Calculated properties

Within LAK on r2SCAN geometries, an O atom (bonded to 3 Zn; to 1 In and 3 Zn without the defect; 3.65 Å from the defect) at an O vacancy (charge 0; the missing O was bonded to 1 In, 1 Ga and 2 Zn; nearest metals Ga at 1.8 Å, In at 2.3 Å, Zn at 2.5 Å, Zn at 2.5 Å and Zn at 3.2 Å) in amorphous InGaZnO4 (remark: such values missed their lab check; a learned potential made the glass) is found to have a quadrupole coupling C_Q of ¹⁷O of 3.84 MHz.